Computed values

We ran r²SCAN+rVV10//rev-vdW-DF2 on the reaction Mo(OH)Cl2* → MoCl2* + OH* on Mo/N-terminated β-Mo2N(001) (remark: the same calculation in rev-vdW-DF2 missed its lab check) and found that its E_a from the adsorbed reactant is 0.64 eV.

When the unimolecular gas-phase decomposition of AlCl3(OH2) to AlCl3 + H2O is calculated with CCSD(T)//ωB97X-D3(BJ) (remark: not checked against measurements), the BDE at 0 K is 1.11 eV.

When the reaction SiH2Cl* → SiH2* + Cl* on Si-terminated ZrSi2(021) (axes c < a < b) is calculated with rev-vdW-DF2 (remark: the barrier may be too low, as DFT didn't follow the whole path), the Si-Cl bond length in the transition state (breaking bond) is 2.65 angstrom, the ν‡ (magnitude of the imaginary frequency, fixed slab) is 57 cm-1, the net Bader charge on the adsorbate in the activated complex is -0.67 e and the ZPE difference between transition state and initial state is -0.03 eV.

When Tc at the Si position in zinc-blende SiGe (an ordered alloy, net spin 1 μB at charge 0 and 0 μB at charge -1) is calculated with HSE06 (remark: from an extrapolated curve; such barriers missed their lab check, and real ones can be far lower), the classical hole capture barrier at charge -1 from the configuration coordinate diagram is 0.76 eV.

We ran r²SCAN molecular dynamics on the recoil ejection of Si from the surface of H/Si(100)-(2×1) (two H per dimer, one on each atom) (kick along the outward normal to the Si atom, which has 4 Si-Si bonds to the surface and lies 2.61 Å below the highest atom, 1.18 nm² cell at 0 K, one trajectory after a recoil of 12.36 eV) and found that its outward normal displacement of Si at t = 5.97 fs is 0.54 angstrom, its outward normal displacement of Si at t = 12.64 fs is 1.07 angstrom, its outward normal displacement of Si at t = 18.95 fs is 1.51 angstrom, its outward normal displacement of Si at t = 27.7 fs is 2.06 angstrom, its outward normal displacement of Si at t = 36.4 fs is 2.57 angstrom and its outward normal displacement of Si at t = 46.03 fs is 3.08 angstrom.

When a Ti atom (bonded to 5 N at 2.00 to 2.38 Å, 1 O at 2.20 Å and 1 Cl at 2.39 Å; bonded to the added Cl; in the electrode's outer plane) at Cl on O's site (2.1 Å into the monoclinic ZrO2(010) from the electrode's outer plane) in a stack of MIM structure with a monoclinic ZrO2(010) dielectric, TiN(001) electrodes and 5.5 × 10¹⁴ cm⁻² of excess O is calculated with PBEsol ΔSCF on r²SCAN geometries (remark: atoms' shifts narrowly missed their lab check; one small model of the interface), the binding energy of the titanium 2p3/2 core level from the Fermi energy, calibrated using one experimental line is 456.13 eV, the Ti 2p core-level shift relative to the mean binding energy inside the defect-free electrode is 0.64 eV, the initial-state component of the Ti 2p binding-energy shift, referenced to the average peak position inside the electrode in the defect-free structure is 0.65 eV and the ΔE_B(Ti 2p), final-state component, with zero at the mean line inside the electrode of the defect-free stack is -0.01 eV.

When an O atom (bonded to 1 In, 1 Ga and 1 Zn; to 1 In, 1 Ga and 2 Zn without the defect; 2.65 Å from the defect) at interstitial H (charge -1; as a hydroxyl; nearest metals Zn at 2.6 Å, Ga at 2.7 Å, In at 2.7 Å, Zn at 2.8 Å and Ga at 2.8 Å) in a-InGaZnO4 is calculated with r2SCAN (remark: such values missed their lab check; a learned potential made the glass; metals trap two of the electrons, and in HSE06 such forms are almost never as stable as charge +1), the ¹⁷O quadrupole coupling C_Q (eQV_zz/h) is 4.75 MHz and the EFG asymmetry parameter η is 0.34.

We ran rev-vdW-DF2 on antimony incorporated at one Si lattice site 1.9 Å beneath the PtSi(011) surface (Si-terminated) (axes b < a < c) (remark: this method missed its lab check on pure metals; run without spin, though it may be magnetic; metastable, as the impurity lies lower away from the site) and found that its E_subst for Sb replacing Si, with μ(Sb) = E(SbH3, gas) − (3/2)E(H2, gas) and μ(Si) = E(solid Si) per atom is -0.14 eV and its impurity segregation energy, E(this site) − E(same site type 5.1 Å deep) is -0.22 eV.

We ran LDA on RP-structured Sr5Ti4O13 ((001) film clamped to the lattice of SrRuO3, space group C2/c) (remark: not checked against measurements) and found that its strain energy relative to the unstrained cell is 9.5 meV per formula unit, its avg. in-plane stress (tensile +, compressive −) is 1.2 GPa and its misfit strain u_m (biaxial, u_m > 0 for tension) is 0.43 %.

When Mo(321): cyclo[C(CH2CH3)CH2CH2CH2CH2CH]* → cyclo[C(CH2CH3)CH2CH2CH2CHCH]* + H* is calculated with optB88-vdW//rev-vdW-DF2 (remark: not checked against measurements), the reaction energy for separately adsorbed reactants and products is -0.80 eV.

When a reaction intermediate of Al(CH3)3 + BH3 → AlH(CH3)2 + BH2CH3 (ligand exchange, gas phase) (singlet, with both the old and the new bonds) is calculated with ωB97X-D3(BJ), the ΔS(298 K, 1 bar) relative to separated reactants is -154.7 J/(mol K), the d(Al–B) of the additional bond between the reactants is 2.19 angstrom, the MBO of the extra Al–B bond between the two reactants is 0.30 and the q_Hirshfeld (first reactant fragment) is 0.23 e.

We ran optB88-vdW//rev-vdW-DF2 on Rh(211): cyclo[CCCH2CHCCHCHCH2]* → cyclo[CCCH2CHCCCHCH2]* + H* (remark: not checked against measurements) and found that its reaction energy for separately adsorbed reactants and products is -0.30 eV.

When AlMe2Cl adsorbed on GaN(10-10), with one NH2 on each top Ga and one H on each top N (coverage 1.01 per nm², intact) is calculated with RPBE-D3//r²SCAN+rVV10 (remark: not checked against measurements; counts from the monomer, though the vapour can be largely dimers), the adsorption energy (negative if bound) is -1.80 eV.

We ran optB88-vdW//rev-vdW-DF2 on scission of surface-bound IrH(CO) into surface-bound IrH and CO on Ir(111) (remark: the same calculation in rev-vdW-DF2 missed its lab check) and found that its E_a from the adsorbed reactant is 0.41 eV.

When the gas-phase reaction Se(NMe2)2 + NH3 → Se(NH2)(NMe2) + HNMe2 is calculated with ωB97M-V (remark: not checked against measurements; the barrier from the reactants' complex may be much higher), the H_TS − ΣH(separated reactants) at 298 K, one step is 140.3 kJ/mol, the one-step Gibbs activation energy at 298 K and 1 bar with respect to the free reactants is 188 kJ/mol, the one-step Gibbs activation energy at 500 K and 1 bar with respect to the free reactants is 220 kJ/mol, the one-step Gibbs activation energy at 700 K and 1 bar with respect to the free reactants is 252 kJ/mol and the Eyring activation entropy of one step at 298 K and 1 bar, with separated reactants as reference is -160 J/(mol K).

When an O atom (in C9H17N2O3Zr; bonded to 2 O) of the adsorbed product of the step O-Zr(C5H5)(NMe2)2* + O3 → O-Zr(C5H5)(NMe2)(NMeCH2-OOOH)* (earlier: ZrCp(NMe2)3 binds at O-H and loses NMe2 as HNMe2) on α-cristobalite SiO2(101) with 4.9 single silanols per nm² (coverage 0.61 per nm²) is calculated with r²SCAN on r²SCAN+rVV10 geometries (remark: the product may have lower forms; less sure, as electrons probably drifted into a level that the hole pulls down), the Bader atomic charge q(O) in the core-hole final state, hole charge counted is 0.01 e and the change in adsorbate Bader electron population from the ground state to the core-hole state (overestimates electron transfer) is 0.11.